DFT results

Sr$_{3}$Ti$_{2}$O$_{5}$F$_{4}$ (101) surface (space group I4/mmm, no. 139), F-terminated, with TiO beneath, from the bulk band edges by HSE => electron affinity (EA) 4.2 eV
BiAsTe$_{3}$ (100) surface (space group P2$_{1}$/m, no. 11), Te-terminated, with AsTe beneath, from the bulk band edges by HSE => electron affinity (EA) 4.4 eV
Cu$_{4}$Ga$_{3}$AlSe$_{8}$ (001) surface (space group P1, no. 1), Se-terminated, with Ga, Se and Al beneath, from the bulk band edges by HSE => electron affinity (EA) 4.2 eV
gamma-cupric molybdate (010) surface (space group P$\bar{1}$, no. 2), O-terminated, with O, Cu, MoO and O beneath, from the bulk band edges by r²SCAN => electron affinity (EA) 5.8 eV
ZnSc2Se4 (space group Fd-3m), (100) surface, ending in half a plane of Zn over Sc2Se4, from the bulk band edges by HSE => electron affinity (EA) 5.1 eV
Sr$_{2}$AgAuO$_{4}$ (010) surface (space group C2/m, no. 12), AgAuO$_{2}$-terminated, with O beneath, from the bulk band edges by r²SCAN => electron affinity (EA) 4.5 eV
Sr$_{2}$SnVO$_{6}$ (001) surface (space group P2$_{1}$/c, no. 14), terminated by 2 O, with SnV beneath, from the bulk band edges by r2SCAN+U => electron affinity (EA) 3.8 eV
Sr$_{5}$Zr$_{3}$F$_{22}$ (011) surface (space group P2$_{1}$2$_{1}$2, no. 18), F-terminated, with 2 F, F and F beneath, from the bulk band edges by HSE => electron affinity (EA) 2.2 eV